BEEF-vdW on rev-vdW-DF2 geometries gives an ordered monolayer of the phosphonic acid C6H2F5O3P (R-PO(OH)2 → RPO3H* + ½ H2, R = pentafluorophenyl) on bare (100)-oriented TiN surface (remark: this kind of calculation missed its lab check) a molecular areal density of lowest energy per molecule (candidates 2.8, 3.2 and 3.74) of 3.20 molecules/nm².

HSE06 on r²SCAN geometries predicts that an O atom (neighbours Zn at 1.91 Å (which has 4 O), In at 2.11 Å (5 O), In at 2.14 Å (5 O); 2.6 Å from the defect) at an O vacancy holding two H (charge 0; as two H on metals; the missing O was bonded to 4 Zn; nearest metals Zn at 1.7 Å, Zn at 2.0 Å, Zn at 2.1 Å, Zn at 2.6 Å and In at 3.1 Å) in amorphous In-Zn oxide (In:Zn = 1:5) (remark: such values missed their lab check; a learned potential made the glass) has a ¹⁷O quadrupole coupling C_Q (eQV_zz/h) of 3.72 MHz and an asymmetry parameter of the nuclear quadrupole interaction of 0.53.

LDA on r²SCAN+rVV10 geometries gives a shorted metal-ferroelectric-metal structure of Pca2_1 Hf$_{0.5}$Zr$_{0.5}$O$_2$(001) with O-terminated RuO$_2$(100) as top and bottom electrodes (8 cation planes thick, ordered alloy, rutile RuO2 strained to fit the film, abrupt single-domain model, polarization counted from cubic fluorite, with 1/2 O removed and 1/2 F added for each outermost cation at its top interface, polarized toward the top interface) (remark: not checked against measurements; an electrode reconstructed; sensitive to spin in the reference capacitor; the reference film became distorted at an interface) a top-contact Schottky barrier for electrons minus that of the stoichiometric contact of 0.09 eV.

optB86b-vdW on r²SCAN geometries predicts that Re dissolved in rhodium aluminide (space group Pm-3m) (element-rich limits at μ$_i$ = μ$_i$(pure element) or where a vacancy formation energy reaches zero, other compounds neglected) (remark: the same calculation in r2SCAN missed its lab check) has an equilibrium activation energy Q for diffusion via Rh vacancies in the Rh-rich limit, measured from its lowest-energy site of 6.09 eV, an equilibrium activation energy for diffusion by the Al vacancy mechanism, relative to its most stable site (Rh-rich limit) of 3.84 eV, an equilibrium activation energy for diffusion by the Rh vacancy mechanism, relative to its most stable site (Al-rich limit) of 4.36 eV and an equilibrium activation energy Q for diffusion via Al vacancies in the Al-rich limit, measured from its lowest-energy site of 9.03 eV.

r2SCAN predicts that the (21-31) twin boundary in hcp Ru with Mg solute (one solute per 0.93 nm² of boundary area) (remark: not checked against measurements; the host has moments that may be an artifact) has an E(solute at its most stable site on either fracture surface) − E(solute on a substitutional site in bulk Ru) of -2.44 eV.

r²SCAN with HSE06 band edges gives Br on O's site in wurtzite BeO (space group P63mc) (remark: a charge may not be stable; this method missed its lab check on levels) a zero-phonon energy for hole capture at a centre of charge 0 of 8.38 eV, a Franck–Condon shift for hole capture at charge 0 of 2.47 eV, an average phonon energy ⟨ħω⟩ for hole trapping at a defect of charge 0 of 104 meV, a S (Huang–Rhys, lower bound) for h⁺ capture at q = 0 of 23.7, a classical activation barrier to radiationless hole capture at a centre of charge 0 of 3.52 eV and a FWHM at 300 K of the luminescence from hole capture by a centre of charge 0 of 1.22 eV.

LAK on r²SCAN geometries predicts that an O atom (bonded to 1 Ga and 3 Zn; 3.21 Å from the defect) at an O vacancy holding one H (charge +1; as H on metal; the missing O was bonded to 1 Ga and 2 Zn; nearest metals Ga at 1.7 Å, Zn at 1.9 Å, Zn at 3.3 Å, Zn at 3.3 Å and Ga at 3.3 Å) in amorphous Ga-Zn mixed oxide with a molar Ga-to-Zn ratio of 1:2 (remark: such values missed their lab check; a learned potential made the glass; the sign means little, as η is near 1) has a ¹⁷O quadrupole coupling C_Q (eQV_zz/h) of 2.69 MHz.

RPBE + harmonic transition-state theory on rescaled rev-vdW-DF2 geometries and vibrations gives inward diffusion of H at the ferromagnetic Co(0001) surface (H coverage 14.7 nm⁻² (7 atoms/cell), the most weakly held adatom going from its lowest-energy surface site to its lowest-energy site at depth ≤2.15 Å, the rest remaining adsorbed, no tunneling) (remark: not checked against measurements; the saddle leads to a state with another adatom moved) a log₁₀ rate constant (s⁻¹) at 200 °C of 5.2, a log₁₀ rate constant (s⁻¹) at 300 °C of 6.6 and a log₁₀ rate constant (s⁻¹) at 400 °C of 7.6.